DFT results

Formula; Space group; Case; Method; Remark; Result
unpassivated InAs(110) surface; -; "etch step (*As)2(*AsF)InF → the surface without it + InF(g) (InF leaving; once the site has reacted with 1 F2), 1.57 nm² cell"; rev-vdW-DF2//r2SCAN+rVV10; not checked against measurements; "ΔE_rxn (to separated products) 1.65 eV; E_des(product) 1.35 eV"
hydroxylated monoclinic HfO2(-111), with 2.3 terminal OH and 2.3 bridging OH per nm²; -; "band of the Si-Cl stretch of Cl bonded to Si (mixed with the skeletal bend at Si bonded to three Cl and two O; one mode per cell) at the reacting site after the step O-H* + SiCl4 → O-SiCl3* + HCl, 1.3 nm² cell"; GGA-PBEsol; "not checked against measurements; the product may have lower forms; rough, from few k-points"; in-plane IR intensity per cell (x + y) 37 km/mol
lone Al ad-atom on Rh(100); -; -; transition-state theory on r2SCAN+rVV10; "this method missed its lab check on barriers; the program warned about an electronic state"; "Γ_hop per path in the easiest direction at 25 °C 3.1e-05 s⁻¹; Γ_hop per path in the easiest direction at 100 °C 0.098 s⁻¹; Γ_hop per path in the easiest direction at 250 °C 940 s⁻¹; Γ_hop per path in the easiest direction at 400 °C 150000 s⁻¹"
bare, unpassivated (100) TiN; -; "N atom (bonded to 2 C and Sn; N-C 1.44 to 1.45 Å, N-Sn 2.03 Å; one of 2 alike) of intact adsorbed Sn(NMe2)4, coverage 0.86 per nm²"; r2SCAN on r2SCAN+rVV10 geometries; "at best metastable, as a reacted form is lower; the hole is probably overscreened in this small cell"; "atoms-in-molecules (AIM) charge on N with the core vacancy present and its charge counted -1.19 e; change in adsorbate Bader electron population from the ground state to the core-hole state (overestimates electron transfer) 0.92"
dissociation of Ir(acac)3* into Ir(acac)2* and acac* on Ir(111) with 11.2 preadsorbed Al atoms per nm²; -; 1.61 nm² cell, acac: acetylacetonate; harmonic transition-state theory on r2SCAN+rVV10//rev-vdW-DF2; "the same calculation in rev-vdW-DF2 missed its lab check on clean surfaces' barriers; the surface itself rearranges; the layer rearranges into a higher form than its reference, and a lower one may exist; the search may have missed a lower arrangement of the layer; DFT didn't follow the whole path; may be too fast, as any rise to the separated fragments isn't counted"; "base-10 logarithm of the forward reaction rate constant in s⁻¹ at 200 °C 8.1; base-10 logarithm of the forward reaction rate constant in s⁻¹ at 300 °C 9.0; base-10 logarithm of the forward reaction rate constant in s⁻¹ at 400 °C 9.6; log10 of the reactive uptake coefficient per gas-surface collision at T = 300 °C 0.0"
bare α-Al2O3(0001); -; reaction Al* + B(CH3)3(g) → [1 B in Al's place]* + Al(CH3)3(g) at a top Al atom (originally bonded to 3 O), 1.37 nm² cell; HSE06-D3(BJ)//r2SCAN+rVV10; not checked against measurements; ΔE_conv 1.02 eV
pristine Co(0001); -; "C atom (in C2H5; bonded to 2 H and C, and to 3 Co of the surface; one of 2 alike) of the adsorbed product of the step ZnEt* → Zn* + Et* (earlier: ZnEt2 dissociates at its bond to Et), coverage 1.19 per nm²"; RPBE ΔSCF on r2SCAN+rVV10 geometries; "not checked against measurements; the product may have lower forms"; C 1s core-level shift vs. C bonded to 3 H and C in gaseous DEZ (adsorbate-free surface work function added) -1.41 eV
Mg3CdTe4; P-43m; interstitial H, an ordered alloy; HSE; a lower state may be missing; "highest stable charge state 1 e; lowest thermodynamically stable charge state -1 e"
MgO; Fm-3m, No. 225; vacancy–lithium complex (V_{O}–Li_{Mg}), charge +1, atom: O with 5 Mg at 2.03 to 2.13 Å and 1 Li at 2.15 Å, 2.1 Å from the defect; r²SCAN; -; "QTAIM atomic charge of O in the ground state -1.66 e; Δq_Bader(O) relative to the pristine bulk 0.01 e"
S diffusion along the coincidence interface of Cu(111) with Ta-terminated trigonal Ta2N(0001); -; matched at 13:9 surface cells, rotated by 13.9°, Ta2N strained by -1.2% and -1.2%; GGA-PBEsol; "the same calculation in r2SCAN missed its lab check; an idealized interface"; segregation energy, E_seg, with respect to the most stable bulk site in Cu (negative for attraction) -0.95 eV
hydroxylated α-cristobalite SiO2(101) (single silanols, 4.9 OH/nm²); -; "reaction O-SiMe2Cl* + NH3 → O-SiMe2(NH2)* + HCl (co-reactant's ligand exchange; following O-H* + SiMe2Cl2 → O-SiMe2Cl* + HCl; the grafted Si is bonded to one O of the surface), 1.63 nm² cell"; r2SCAN+rVV10; -; "top of the slab's occupied states referenced to vacuum before the step -7.80 eV; position of the initial slab's lowest empty electronic state relative to E_vac -1.27 eV; energy of the slab's highest occupied state with respect to vacuum after reaction and desorption of any gaseous byproduct -6.88 eV; E_LUMO − E_vac of the slab after reaction, with any gaseous byproduct removed -1.17 eV"
amorphous silicon oxycarbide with 9% C and no H (modelled as Si42C10O64); -; reaction Si-C + HBr → Si-Br + H-C of one molecule with one Si-C bond, lowest found in a search over such bonds; r2SCAN on r2SCAN+rVV10 geometries; "the same calculation in r2SCAN+rVV10 missed its lab check on reaction energies; the glass is a bond-switching model"; ΔrE relative to the infinitely separated molecule and glass, negative if exoergic -2.11 eV
HCOOH on Ru(0001) with 1.9 chd nm⁻² preadsorbed; -; 1.59 nm² cell, chd: 1,3-cyclohexadiene; RPBE//rev-vdW-DF2; the same calculation in rev-vdW-DF2 missed its lab check on clean surfaces; Ead (negative = bound) 0.08 eV
bare, unpassivated (001) surface of the C54 polymorph of TiSi2; -; "Cl atom (in CH3Cl2Si; bonded to Si, and to Ti of the surface; one of 2 alike) of reacted SiMeCl3 (split into CH3Cl2Si (on Si and Ti) and Cl (on Ti)), coverage 0.64 per nm²"; PBEsol ΔSCF on r2SCAN+rVV10 geometries; "its lab check passed, but had no case like this; the thin slab distorts; the surface is metastable, as it has a lower form; other products may be lower"; BE(Cl 2p3/2) relative to the Fermi edge with single-line experimental calibration 200.12 eV
am-InGaZnO4; -; "In atom (bonded to 5 O and 1 H; to 6 O without the defect; 1.90 Å from the defect) at interstitial H (charge -1; as H on metal; nearest metals Zn at 1.6 Å, In at 1.9 Å, Zn at 2.5 Å, Ga at 3.5 Å and Ga at 3.5 Å)"; LAK on r2SCAN geometries; "such values missed their lab check, which had only other elements; a learned potential made the glass; usually not the lowest form at this charge"; indium-115 quadrupolar coupling C_Q 54 MHz
near-interface V_Si at SiO2/relaxed Si0.25Ge0.75(001); -; 8.0 Å into the Si0.25Ge0.75 from interface 1, at a site bonded to 3 Ge + 1 Si; HISS; "one site in one model; includes a wider rearrangement of the stack; not converged with the cell's size; the same calculation in HSE06 missed its lab check"; "(0/-1) charge transition level above the VBM of Si0.25Ge0.75 0.39 eV; (-1/-2) charge transition level above the VBM of Si0.25Ge0.75 0.66 eV; (-2/-3) charge transition level above the VBM of Si0.25Ge0.75 1.04 eV"
the aqueous cleavage of the Si-Ge bond of SiH2-Ge on an edge of a ten-atom cage cut from silicon and capped with H, as on a (100) face, with Si elsewhere (a cluster model of SiGe) by HF; -; 3 further explicit waters, etchant at 1 mol/L, associative path; ωB97M-V/SMD//B3LYP-D4; "this method missed its lab check; the change with temperature is unreliable; rough, as its top isn't a saddle; ωB97M-V's barriers for Ge and SiGe are far above those from measured etch rates"; "Gibbs energy of activation at 80 °C taken as the largest increase from the reactants or any preceding minimum 104.4 kJ/mol; lg(k/s⁻¹) per bond from Eyring theory at 80 °C and c(etchant) = 1 mol/L -2.6"
am-Ga2O3; -; O atom (neighbours Ga at 1.84 Å (which has 4 O), Ga at 1.86 Å (5 O), Ga at 2.04 Å (5 O)), defect-free, quenched sample 5, 1 eV broadening, energy scale calibrated to ZnO's measured peak; LAK with a full core hole on r2SCAN geometries; "such values missed their lab check; a learned potential made the glass"; "O K-edge onset energy (σ = 0.25 Mb) 532.62 eV; E_centroid (O K-edge XAS, 528–548 eV) 538.73 eV; energy position of peak 1 of 3 in the O K-edge X-ray absorption near-edge structure 534.5 eV; energy of the 2nd of 3 maxima in the oxygen K-edge X-ray absorption spectrum 537.9 eV; O K-edge absorption peak energy (3rd of 3 peaks) 540.5 eV"
Si; Fd-3m, No. 227; Se substituting for Si at an undissociated screw dislocation, Burgers vector 1/2⟨110⟩, line along ⟨110⟩, core structure: glide set, reconstructed with a double period, one defect per 15.4 Å of line; r²SCAN; -; "nearest-neighbor distance of Se in bulk, q = +1 2.54 Å; Lowdin charge of Se, bulk defect in charge state +1 0.04 e; Hirshfeld magnetic moment of Se in the bulk in charge state +1 0.05 Bohr magnetons"
a-SiC:H with 42 at.% H (modeled as Si40C44H60); -; reaction Si-Si + CH3OH → Si-OCH3 + H-Si of one molecule with one Si-Si bond, lowest found in a search over such bonds; r2SCAN on r2SCAN+rVV10 geometries; "barely checked against measurements; the glass is a bond-switching model; probably about 0.2 eV too low, to judge by coupled cluster on molecules"; E(TS) − E(free molecule) − E(empty glass) 1.58 eV
β-Si3N4; P63/m; C on N's site next to a vacancy of N, on the N site with 3 Si neighbours at a mean 1.74 Å and the N site with 3 Si neighbours at a mean 1.74 Å, net spin 0 μB at charge -2 and 1 μB at charge -3; HSE; "the pair isn't bound at some charges; such barriers missed their lab check, and real ones can be far lower"; "ΔEb for electron capture, q = -2 (classical, from potential energy curves along the configuration coordinate) 0.14 eV; Marcus barrier height for electron trapping at the defect with charge -2 0.13 eV"
V_Si + 3 H near the Si2N2O/Si(001) interface; -; 3.5 Å into the Si from interface 1; HSE; "one site in one model; a broken-symmetry spin state; an unsure charge correction; not checked against measurements"; passivation energy E_pass vs. molecular H2 (EF = Ev + Eg/2 of Si, exothermic if negative) -3.77 eV
AlN; P63mc, No. 186; Ge_Al at an a-type edge threading dislocation, Burgers vector 1/3⟨11-20⟩, line along [0001], glide plane (1-100), core structure: 4 ring, one defect per 10.0 Å of line; r²SCAN; "this method missed its lab check in Si; the clean core has a lower form, which was corrected for; the core shifts or is rebuilt, so it depends on the defects' spacing"; "defect–dislocation interaction energy, attraction counted as positive, Fermi energy 0.56 eV above the valence band edge 0.30 eV; defect–dislocation interaction energy, attraction counted as positive, Fermi energy 3.09 eV above the valence band edge 2.60 eV"
ZB InP; -; native phosphorus interstitial (P_{i}), net spin 1 μB at charge 0 and 0 μB at charge -1; DD-r2SCAN; such values missed their lab check; spectral width of the emission at T = 0 K (h⁺ capture, initial q = -1) 0.13 eV